Calculated properties

* one additional C atom incorporated in an amorphous W2C matrix, one supercell, lowest-energy site, W at 2.03, 2.07, 2.09, 2.12 and 2.18 Å, without ZPE: PBEsol on rescaled r2SCAN geometries (remark: not checked against measurements; a learned potential made the glass) E_sol per atom at the most stable site, diamond reference -0.37 eV
* initially bare α-Al2O3(1-102), after replacing 4.1 O per nm² by 2 F each, 1.22 nm² cell: r2SCAN+rVV10 (remark: a rebuilt layer, which a real surface needn't reach) avg. Bader partial charge, added F on 2 Al -0.90 e, mean F-Al bond length for added F bonded to 2 Al 1.829 Å
* monoclinic hafnium oxide, N(O)-Sn(Hf) associate, charge-state-specific ground-state geometry: HSE06 (remark: not checked against measurements) relaxation volume at charge -1, Fermi level at the top of the valence band 3.5 Å³, Ω_rel for q = -1 with E_F at the conduction-band minimum 3.5 Å³, sensitivity of the defect formation energy to biaxial tensile strain in the (001) plane, charge state -1, electron chemical potential at the VBM -31 meV/%, linear coefficient of E_f(ε) for uniaxial stress in the [100] direction, ε > 0 in tension, charge state -1, ε_F at the VBM -61 meV/%
* near-interface O vacancy in polar-face SiO2/4H-SiC interface model 3, 0.7 Å into the amorphous SiO2 from interface 1, the Si face, (0001), of 4H-SiC against SiO2, total charge 0, reaction: among the atoms of Si-Si + H2, a step that breaks H-H and forms Si-H and Si-H: r2SCAN+rVV10 (remark: one path at one site in one model; a more direct path may be much lower; not checked against measurements) E_a,fwd 1.24 eV, reverse barrier 3.17 eV
* bare (001) surface of C54-TiSi2, surface Ti atom (bonded to H and 7 Si, and to B of the adsorbate; level with the adsorbate-free surface's top heavy atom) beside intact adsorbed BH3, surface coverage 0.64 nm⁻²: r2SCAN ΔSCF on r2SCAN+rVV10 geometries (remark: its lab check passed, but had no case like this; the thin slab distorts; the surface is metastable, as it has a lower form; its calibration, in a metal, may not carry over; a bond of the surface opens) Ti 2p3/2 core-level binding energy (CLBE, Fermi-level reference, aligned to one measured peak) 453.89 eV
* O dangling bond (backed by one Si) with Cl in place of the O near the interface of SiO2 on Si(001) (model 2), depth in a-SiO2 = 3.8 Å, relative to interface 2: HSE06 (remark: one site in one model; shallow levels aren't counted) stable charge q for E_V ≤ E_F ≤ E_C of Si 0.00 e
* the transition state of the gas-phase ligand exchange TaHF4 + SiH4 → TaH2F3 + SiH3F, singlet path: ωB97X-D3(BJ) magnitude of ν_imag 314 cm^-1, d(Ta–Si) of the additional bond between the reactants 3.05 Å, Mayer bond order of the additional Ta–Si bond between the two reactants 0.20, Σq_Hirshfeld (atoms of reactant 1) -0.03 e
* ZnEt2 adsorbed on β-Si3N4(0001) with 6.0 Cl and 6.0 NH per nm², coverage 0.67 per nm², reacted: split into ZnC2H5Cl (with Cl from the surface, unbound) and C2H5 (on Si), 1 Zn-C bond opened: rev-vdW-DF2//r2SCAN+rVV10 (remark: not checked against measurements; other products may be lower) reactive adsorption energy relative to the gas-phase molecule (negative = exothermic) -1.06 eV
* gaseous TiF2Cl2, name: dichlorodifluorotitanium: binary-encounter-Bethe (BEB) theory on G0W0 levels//ωB97X-D3(BJ) (remark: not checked against measurements) total electron-impact ionization cross section at 15 eV 0.832 Å², total electron-impact ionization cross section at 20 eV 3.37 Å², total electron-impact ionization cross section at 30 eV 7.19 Å², total electron-impact ionization cross section at 50 eV 10.6 Å², total electron-impact ionization cross section at 70 eV 11.6 Å², total electron-impact ionization cross section at 100 eV 11.6 Å²
* the reaction Si2H6* → 2 SiH3* on Co/Si-terminated CoSi(100) precovered with 2.6 acac per nm², 1.56 nm² cell, acac: acetylacetonate: optB88-vdW//rev-vdW-DF2 (remark: the same calculation in rev-vdW-DF2 missed its lab check on clean surfaces' barriers; the barrier may be too high, as the path starts above the reactants' lowest state; the clean surface's cell may differ in width) ΔE_TS relative to the clean surface (gas-phase reference for both) 2.12 eV
* a-InGaZnO (In:Ga:Zn = 2:1:1), Ga atom (bonded to 4 O; 3.63 Å from the defect) at an O vacancy with one H 2.6 Å away (charge -1; as H on metal; the missing O was bonded to 1 In, 1 Ga and 2 Zn; the metals nearest to the vacant site are Ga at 1.6 Å, In at 1.7 Å, Zn at 2.2 Å, Zn at 2.3 Å and Zn at 3.6 Å): r2SCAN (remark: not checked against measurements; a learned potential made the glass; metals trap two of the electrons, and in HSE06 such forms are almost never as stable as charge +1; without the cell's charged background, about 0.2 eV higher per unit of positive charge; with the core hole its sign may differ) initial-state Ga 1s core-level shift (CLS) from the mean Ga binding energy in the defect-free film -0.17 eV, initial-state Ga 1s core-level shift (CLS) from the same atom's binding energy in the pristine structure -0.07 eV
* niobium nitride (space group P-6m2), vacancy-mediated Ta diffusion, Nb-site substitutional–vacancy pair, vacancy also on the Nb site: optB86b-vdW on r2SCAN geometries (remark: not checked against measurements; activation energies built on it missed their lab check) migration energy along [001] 3.14 eV, upper limit on the migration energy for diffusion in all three dimensions 3.39 eV, E_saddle,max (solute hops) − E_min (solute–vacancy pair) 2.09 eV
* HfSiO4 (space group I41/amd), Mn migration by the interstitial mechanism, path: the lowest for long-range travel along one line, charge +3: HSE06 (remark: not checked against measurements) migration energy ΔE_m 0.75 eV, ΔV_m (> 0 if the migration barrier rises under compression) 0.8 Å³
* a-Ga-Zn-O (cation ratio Ga:Zn = 2:1), O atom (bonded to 2 Ga and 1 Zn; 3.84 Å from the defect) at an O vacancy with one H 4.1 Å away (charge -1; as H on metal; the missing O was bonded to 2 Ga and 1 Zn; the metals nearest to the vacant site are Zn at 1.3 Å, Ga at 1.4 Å, Ga at 2.5 Å, Ga at 3.3 Å and Ga at 3.7 Å): LAK on r2SCAN geometries (remark: such values missed their lab check; a learned potential made the glass; metals trap two of the electrons; includes a lasting rearrangement of the glass) ¹⁷O C_Q 4.77 MHz
* zincblende cadmium sulfide, vanadium at the Cd position: HSE06 (remark: this method missed its lab check on levels) photoluminescence linewidth at room temperature for recombination of a valence-band hole with the defect in charge state 0 0.42 eV
* [Ce(C4H4O6)(OH)(H2O)4]⁺ cation in water, dodecahedral, singlet, ligand bound by 1 alcohol OH and 2 carboxyl O, protonated at alcohol O and coordinated alcohol O; ligand, in any protonation state: L-tartrate: B3LYP-D4/C-PCM with no outer waters max. harmonic vib. freq. 3827 cm^-1
* a-InGaZnO (In:Ga:Zn = 3:2:1), Zn atom (bonded to 4 O; 2.95 Å from the defect) at interstitial H (charge -1; as a hydroxyl; nearest metals Ga at 2.4 Å, In at 2.8 Å, Zn at 2.9 Å, Zn at 3.0 Å and Ga at 3.6 Å): r2SCAN (remark: not checked against measurements; a learned potential made the glass; it may ionize in a larger cell; metals trap two of the electrons, and in HSE06 such forms are almost never as stable as charge +1; includes a lasting rearrangement of the glass; without the cell's charged background, about 0.2 eV higher per unit of positive charge; with the core hole its sign may differ) initial-state Zn 1s core-level shift (CLS) from the mean Zn binding energy in the defect-free film 0.20 eV, initial-state Zn 1s core-level shift (CLS) from the same atom's binding energy in the pristine structure 0.25 eV
* N on O's site near the interface of amorphous HfO2 on amorphous InGa3Zn2O8, 1.9 Å into the amorphous HfO2 from interface 1, at a site bonded to 3 Hf + 1 Zn: TASK (remark: one site in one model; a metastable level in HSE06; the same calculation in HSE06 missed its lab check) Fermi level above the amorphous InGa3Zn2O8 VBM at which charge states 0 and -1 have equal formation energy 1.33 eV
* o-Hf0.5Zr0.5O2 (Pbcn), on a (101) polar-phase template at +3% epitaxial strain, in its own energetically favored orientation, one Hf16Zr16O64 quasirandom configuration: r2SCAN+rVV10 mean net Bader charge of Hf 2.74 e, mean net Bader charge of Zr 2.71 e, mean net Bader charge of O -1.36 e
* dissociation of adsorbed Si3H8 into adsorbed SiH3SiHSiH3 and H on the F-covered, Si-terminated Mo3Si(110) surface (14.8 F nm⁻²), supercell area of 1.35 nm²: r2SCAN+rVV10//rev-vdW-DF2 (remark: the same calculation in rev-vdW-DF2 missed its lab check on clean surfaces' barriers; the surface itself rearranges; counts from the reactant's rearranged layer; may include a further rebuilding of the surface) transition-state energy relative to the gas-phase reactant 0.48 eV
* zinc-blende GaAs (space group F-43m), Nb on Ga's site, charge +1, 1 unpaired electron, no free-carrier scattering, 1e20 defects/cm³: r2SCAN + T-matrix and Boltzmann transport (remark: this method missed its lab check on dopants that give free carriers; the defect's scattering is probably a little low; leaves out scattering by the defect's spin or reorientation; sensitive to a small gap between the defect's levels) κ_lat(200 K) 32.5 W/m-K, κ_lat(400 K) 18.8 W/m-K, κ_lat(600 K) 13.3 W/m-K
* reaction Co(acac)3* → Co(acac)2* + acac* on Co/Si-terminated CoSi2(110), acac: acetylacetonate: harmonic transition-state theory on RPBE//rev-vdW-DF2 (remark: DFT didn't follow the whole path) log₁₀(k_−1/s⁻¹), reverse step, per site with θ = 1 for each reacting adsorbate, T = 300 °C -6.5, log10 of the reactive sticking probability at 300 °C -25.8
* 2H-molybdenum disulfide, O(S)-Ti(Mo) associate, 2H, expt. lattice constants, q = -1, Cs defect symmetry: RPBE bond length r(O–Ti) in the defect centre 2.022 Å
* reaction ZrCl4* + Al* → ZrCl3* + AlCl* on Al-terminated D023-ZrAl3(110): RPBE//rev-vdW-DF2 (remark: the saddle is only one stage's, and another may be higher; the barrier may be too low, as DFT didn't follow the whole path; DFT didn't follow the whole path) activation energy relative to the separately adsorbed reactants 0.99 eV
* BAs (F-43m) with Ge on 1.56% of the As sites (5.7×10²⁰ cm⁻³), periodic array of neutral dopants, at the undoped r2SCAN lattice, no spin-orbit coupling: HSE06 on r2SCAN geometries (remark: this method missed its lab check) computed change in the gap between the host-like VBM and CBM on doping -0.076 eV
* amorphous In-Ga-Zn oxide (In:Ga:Zn = 2:1:3), In atom (bonded to 6 O; 3.61 Å from the defect) at an O vacancy (charge 0; the missing O was bonded to 2 In and 1 Zn; nearest metals Zn at 1.3 Å, In at 2.1 Å, In at 2.2 Å, Ga at 2.9 Å and Ga at 3.0 Å): r2SCAN (remark: such values missed their lab check, which had only other elements; a learned potential made the glass) ¹¹⁵In quadrupole coupling C_Q (eQV_zz/h) -220 MHz, electric-field-gradient (EFG) asymmetry η 0.57
* hydroxyl-terminated hexagonal La2O3(0001) with a surface OH density of 10.0 nm⁻², Zr atom (in Cl3Zr; bonded to 3 Cl, and to 3 O of the surface) of the adsorbed product of the step O-H* + ZrCl4 → O-ZrCl3* + HCl, surface coverage 0.83 nm⁻²: r2SCAN ΔSCF on r2SCAN+rVV10 geometries (remark: not checked against measurements; one of several forms of this termination; the surface is metastable, as it has a lower form; the product may have lower forms; a little less sure, as it converged slowly; less sure for a transition metal in a compound) Zr 3d5/2 chemical shift referenced to the zirconium atom bonded to 4 Cl in the free ZrCl4 molecule -3.85 eV, screening contribution to the Zr 3d5/2 binding energy shift with respect to Zr bound to 4 Cl atoms in gaseous ZrCl4 -1.10 eV
* cubic gallium phosphide, point defect Pd(Ga), spin magnetic moments of 2 and 1 μB in charge states -1 and -2, respectively: HISS (remark: the spin is unsure; from an extrapolated curve; such barriers missed their lab check, and real ones can be far lower) classical barrier for electron capture at charge state -1 (configuration-coordinate diagram) 0.83 eV
* monoclinic P21/c ZrO2 with 6.25% cation-site Nd doping and 1.56% of O sites vacant for charge compensation, on a (001) polar-phase template at 0% epitaxial strain, in its own energetically favored orientation, one Zr30Nd2O63 quasirandom configuration: HSE06 on r2SCAN+rVV10 geometries (remark: not checked against measurements; 4f levels left out) shift of the highest occupied level from its position in the polar Pca2_1 film, using anion alignment -0.09 eV, conduction band minimum relative to that of the polar Pca21 film (aligned at the anions) 0.08 eV
* MgO (space group Fm-3m), Ga on Mg's site next to N on O's site, charge +1, spin 1/2, about C2v symmetry, nucleus: Ga with 1 N at 1.99 Å and 5 O at 2.02 to 2.06 Å, part of the defect, 1.99 Å from the atom with the most spin: HSE06 e²qQ/h for ⁶⁹Ga -23.3 MHz, EFG asymmetry (V_xx − V_yy)/V_zz 0.08, atomic spin population (Voronoi partitioning) -0.006 electrons, N_s↑ − N_s↓ in the atom's PAW sphere -0.006 electrons, p-orbital spin population in the atom's PAW sphere -0.008 electrons, d-orbital spin population in the atom's PAW sphere 0.002 electrons
* N2H4* dissociation to NH2NH* + H* on Cl/Ir(111) with 7.8 Cl atoms/nm², supercell area of 1.03 nm²: harmonic transition-state theory on r2SCAN+rVV10//rev-vdW-DF2 (remark: the same calculation in rev-vdW-DF2 missed its lab check on clean surfaces' barriers; the barrier may be too high, as the path starts above the reactants' lowest state; the layer rearranges into a higher form than its reference, and a lower one may exist; the search may have missed a lower arrangement of the layer; any barrier to entering the layer is left out) common logarithm of the reaction probability per surface collision from the gas phase at 300 °C, layer blocking not included 0.0
* Ru(CH3C(O)CHC(CH2)O)(acac)(CO)2 adsorbed on Ru(0001) precovered with 15.7 Si per nm², 1.59 nm² cell, acac: acetylacetonate: r2SCAN+rVV10//rev-vdW-DF2 (remark: the same calculation in rev-vdW-DF2 missed its lab check on clean surfaces; an adsorbed state may be short-lived; the search may have missed a lower arrangement of the layer; the clean surface was searched harder than the layer) change in adsorption energy relative to the clean surface (positive = weaker binding) 1.19 eV